Calculated properties

Formula & Space group & Case & Functional & Remark & Result \\
\hline
LaRhSn3 & I4mm & V_La[0], pure-element reservoirs, 25-atom supercell & DFT (PBEsol) & - & formation enthalpy 3.41 eV \\
NiCuIn4 & P4/mmm & (101) facet, 7.1 Å slab & DFT-LDA & - & work function Φ 4.34 eV \\
Cr3Si-type Mo3Sn & - & W_Sn, substituted fraction x = 1/8 & optB88-vdW & doubtful: it includes the strain energy of another functional's geometry & substitutional energy -0.09 eV \\
CuSn4 & P4/nbm & (100) facet, 6.3 Å slab & HSEsol+SOC & - & calculated VBM–CBM gap 0.00 eV \\